- lead(II) oxide in Pmn2<sub>1</sub>, in the SnO lattice: GW (G₀W₀@r2SCAN) calculated band gap 2.3 eV; vs expt.: unstrained PbO (litharge (α, tetragonal), P4/nmm): band gap = 1.9 eV
- TaNb<sub>3</sub>Pt<sub>4</sub> in Fmm2: r²SCAN average volume per atom 16 Å^3/atom
- Sc2Au3Ag in P4mm: LDA (remark: doubtful: it includes the strain energy of another functional's geometry) formation enthalpy -0.8 eV per atom
- PbAlBHfSe<sub>6</sub> in R3: r²SCAN conduction-band effective mass 0.37 m0
- Cs<sub>3</sub>KAg<sub>4</sub>O<sub>4</sub> in P1: evGW@r2SCAN calculated E<sub>g</sub>^dir 3.320 eV
- Pb<sub>3</sub>CdS<sub>2</sub>Se<sub>2</sub> in R-3m: GGA-PBEsol conduction-band effective mass 0.21 m0
- HgBiAs in P3m1: GGA-PBEsol average volume per atom 26 Å^3/atom
- ZrNb<sub>3</sub>O<sub>6</sub> in R-3: r²SCAN cell parameter a 8.179 Å, unit cell dimension c 14.56 Å, theoretical density 5.504 g/cc, mean distance to the closest neighbouring atom 2.052 Å, average nearest-neighbor distance around Nb (CN = 5) 2.137 Å
- GaAlBP<sub>3</sub> in P3m1: r²SCAN formation enthalpy -0.3 eV per atom
- Sc<sub>2</sub>RhPt in P4/mmm: MACE-MPA-0 (machine-learned potential) Hill shear modulus 46.20 GPa, polycrystalline Young's modulus (Hill) 124.4 GPa, elastic modulus C<sub>11</sub> 182.5 GPa, elastic modulus C<sub>12</sub> 108.9 GPa, elastic modulus C<sub>13</sub> 113.3 GPa, elastic modulus C<sub>33</sub> 181.2 GPa
- Y<sub>2</sub>Rh<sub>2</sub>In in Immm: HISS average volume per atom 21 Å^3/atom
- Sr4Ti3O10 in I4/mmm: r2SCAN+D3(BJ) average volume per atom 12 Å^3/atom
- AlBNP in Pmm2: r2SCAN-L electronic DOS in a window of about ±0.2 eV centered on the Fermi energy 0.158 states/eV per atom, Fermi velocity averaged over the Fermi surface 8.437 10⁵ m/s
- InGa<sub>3</sub>P<sub>2</sub>Sb<sub>2</sub> in C2: LDA average volume per atom 25 Å^3/atom
- SbNTe in P2<sub>1</sub>/c: rVV10 calculated band gap 0.7 eV
- LiNbO3-type zinc metagermanate in R3c: HSE average volume per atom 9 Å^3/atom